Compound  Case  Functional  Remark  Areal density of contacts from the film's Zr to the electrode's Ta [per nm²]  Shortest length of contacts from the film's Zr to the electrode's Ta [Å]  Mean length of contacts from the film's Zr to the electrode's Ta [Å]
a shorted capacitor of monoclinic (P21/c) Hf0.5Zr0.5O2 (001) between Ta-ended TaN(111) electrodes  8 cation planes thick, ordered alloy, clamped to the polar phase's lattice, twofold axis a along the polar phase's long axis, rock-salt TaN strained to fit the film, abrupt single-domain model, at the narrower of its two interfaces  r²SCAN+rVV10  not checked against measurements; the film reconstructed here  13.9  2.90  3.40